2H-WTe₂ [#194], temperature: 900, carriers: electrons, doping: 19 by r²SCAN => μ_e (AMSET, 900 K, second-best axis) 129 cm²/Vs, relative contribution of polar optical phonons to electron scattering in the pure crystal at 900 K 66 %, polar optical phonon scattering rate of electrons in the pure crystal at 900 K 16.8 per ps, AMSET-calculated mobility at 900 K for an electron concentration of 10¹⁹ cm⁻³ 62 cm²/Vs, electron conductivity σ_n at 900 K (10¹⁹ electrons/cm³, AMSET) 99 S/cm, maximum n-type power factor along the best axis at 900 K (AMSET) 145.8 μW/(cm K²)
Bi₆TeO₁₂ [#148], temperature: 900, carriers: electrons, doping: 19 by r²SCAN => μ_e (AMSET, 900 K, second-best axis) 1 cm²/Vs, relative contribution of polar optical phonons to electron scattering in the pure crystal at 900 K 94 %, polar optical phonon scattering rate of electrons in the pure crystal at 900 K 837.8 per ps, AMSET-calculated mobility at 900 K for an electron concentration of 10¹⁹ cm⁻³ 1 cm²/Vs, electron conductivity σ_n at 900 K (10¹⁹ electrons/cm³, AMSET) 2 S/cm, maximum n-type power factor along the best axis at 900 K (AMSET) 3.5 μW/(cm K²)